{"formula": "gaseous Fe(OAc)3", "case": "name: tris(acetato)iron", "xc": "B2GP-PLYP-D3(BJ)//ωB97X-D3(BJ)", "remark": "not checked against measurements; spin-contaminated", "IP_vert [eV]": 10.56, "AIE [eV]": 9.21}
{"formula": "gaseous BMe2Ph", "case": "name: dimethyl(phenyl)borane", "xc": "r2SCAN-D4//ωB97X-D3(BJ)", "remark": "not checked against measurements", "IP_vert [eV]": 9.04, "AIE [eV]": 8.53}
{"formula": "gaseous Co(CO)(NO)(PMe3)", "case": "name: carbonyl(nitrosyl)(trimethylphosphine)cobalt", "xc": "PBE0-D3(BJ)//ωB97X-D3(BJ)", "remark": "not checked against measurements", "IP_vert [eV]": 6.77, "AIE [eV]": 6.43, "vertical EA [eV]": 0.43, "adiabatic EA [eV]": 0.83, "VDE (anion) [eV]": 1.15}
{"formula": "gaseous In(NH2)(NHtBu)2", "case": "name: amidobis(tert-butylamido)indium", "xc": "ωB97M-V//ωB97X-D3(BJ)", "remark": "not checked against measurements", "IP_vert [eV]": 7.89, "AIE [eV]": 7.33, "adiabatic EA [eV]": 0.60, "VDE (anion) [eV]": 1.58}
{"formula": "gaseous La(NMe2)2(OH)", "case": "name: bis(dimethylamido)(hydroxo)lanthanum", "xc": "B2GP-PLYP-D3(BJ)//ωB97X-D3(BJ)", "remark": "not checked against measurements", "IP_vert [eV]": 7.29, "AIE [eV]": 6.54, "vertical EA [eV]": 0.19, "adiabatic EA [eV]": 0.37, "VDE (anion) [eV]": 0.47}
{"formula": "gaseous FeCpH(CO)", "case": "name: carbonyl(cyclopentadienyl)hydridoiron", "xc": "CCSD(T)//ωB97X-D3(BJ)", "remark": "not checked against measurements", "IP_vert [eV]": 7.86, "IE_ad (rearranged cation structure) [eV]": 7.26}
{"formula": "gaseous Pt(CO)2(thf)", "case": "name: dicarbonyl(tetrahydrofuran)platinum", "xc": "B2GP-PLYP-D3(BJ)//ωB97X-D3(BJ)", "remark": "not checked against measurements", "IP_vert [eV]": 8.75, "AIE [eV]": 7.53, "vertical EA [eV]": 0.24, "EA_ad (anion is a loosely bound fragment complex) [eV]": 0.87, "anion vertical detachment energy (anion consists of loosely bound fragments) [eV]": 1.17}
{"formula": "gaseous Sb(SiMe3)Cl2", "case": "name: dichloro(trimethylsilyl)antimony", "xc": "ωB97M-V//ωB97X-D3(BJ)", "remark": "not checked against measurements", "IP_vert [eV]": 8.55, "AIE [eV]": 8.04, "vertical EA [eV]": 0.27, "adiabatic EA [eV]": 1.78, "VDE (anion) [eV]": 3.51}
{"formula": "gaseous NbCl5(C2H4)", "case": "name: pentachloro(ethylene)niobium", "xc": "PBE0-D3(BJ)//ωB97X-D3(BJ)", "remark": "not checked against measurements", "IP_vert [eV]": 10.32, "IE_ad (rearranged cation structure) [eV]": 9.01, "vertical EA [eV]": 2.74, "adiabatic EA [eV]": 3.16, "VDE (anion) [eV]": 3.41}
{"formula": "gaseous Ta(CF3)F4", "case": "name: tetrafluoro(trifluoromethyl)tantalum", "xc": "ωB97M-V//ωB97X-D3(BJ)", "remark": "not checked against measurements; probably too low, as the hole spreads too widely", "IP_vert [eV]": 12.08}
{"formula": "gaseous GeCl3(hfac)", "case": "name: trichloro(hexafluoroacetylacetonato)germane", "xc": "ωB97M-V//ωB97X-D3(BJ)", "remark": "not checked against measurements", "IP_vert [eV]": 10.65, "AIE [eV]": 9.83, "vertical EA [eV]": 1.46, "adiabatic EA [eV]": 2.81, "VDE (anion) [eV]": 3.55}
{"formula": "gaseous Cr(CO)5(NH3)", "case": "name: amminepentacarbonylchromium", "xc": "ωB97M-V//ωB97X-D3(BJ)", "remark": "not checked against measurements; the double hybrid and the other functionals disagree", "IP_vert [eV]": 7.26}
{"formula": "gaseous SnMe3(NiPr2)", "case": "name: (diisopropylamido)trimethyltin", "xc": "r2SCAN-D4//ωB97X-D3(BJ)", "remark": "not checked against measurements", "IP_vert [eV]": 6.89, "AIE [eV]": 6.49}
{"formula": "gaseous CrO2(OiPr)2", "case": "name: diisopropoxodioxochromium", "xc": "r2SCAN-D4//ωB97X-D3(BJ)", "remark": "not checked against measurements; the double hybrid and the other functionals disagree", "IP_vert [eV]": 9.62, "vertical EA [eV]": 1.20, "adiabatic EA [eV]": 2.15, "VDE (anion) [eV]": 2.79}
{"formula": "gaseous GeEtCl3", "case": "name: trichloro(ethyl)germane", "xc": "CCSD(T)//ωB97X-D3(BJ)", "remark": "not checked against measurements", "IP_vert [eV]": 11.14, "AIE [eV]": 10.28, "adiabatic EA [eV]": 1.12, "VDE (anion) [eV]": 3.02}
{"formula": "gaseous Se(NHMe)(NEtMe)", "case": "name: (ethylmethylamido)(methylamido)selenium", "xc": "r2SCAN-D4//ωB97X-D3(BJ)", "remark": "not checked against measurements", "IP_vert [eV]": 7.78}